According to DFT (PBEsol), Cl2 Rb1 in I4/mmm ((110) biaxial strain, ε = +3%) has an effective mass of electrons of 1.26 m₀.